- bare (0001)-oriented cobalt surface, surface Co atom (bonded to 9 Co, and to Se of the adsorbate; 0.1 Å above the adsorbate-free surface's top heavy atom; one of 3 alike) beside reacted H2Se (split into Se (on Co) and 2 × H (on Co)), θ = 1.19 nm⁻²: r²SCAN ΔSCF on r²SCAN+rVV10 geometries (remark: its lab check passed, but had no case like this; other products may be lower; about the mean of a spin-split line) Co 2p3/2 chemical shift referenced to the substrate's own Co 2p3/2 line -0.13 eV, initial-state Co 2p3/2 chemical shift referenced to the substrate signal -0.10 eV, core-hole screening contribution to the Co 2p3/2 BE shift relative to the substrate signal -0.03 eV